Calculated properties

crystal & symmetry & theory & electronic density of states near the Fermi level (within about 0.2 eV) [states/eV per atom] \\
\hline
In2AlNSb2 & P3m1 & HSE12s & 0.128 \\